DFT results

| compound | space group | case | method | result |
|---|---|---|---|---|
| plattnerite (plumbic oxide) | - | (100) face, t_film = 12.5 Å | HSE06 | calculated minimum direct band gap 1.180 eV |
| (11-20) RbLaSe2 surface | R-3m, no. 166 | t_film = 8.8 Å | r2SCAN+D3(BJ) | surface energy γ 0.69 J/m² |